Crystal; Symmetry; Functional; Bulk elastic modulus [GPa]
Ba2PtSn6; Amm2; r2SCAN+rVV10; 47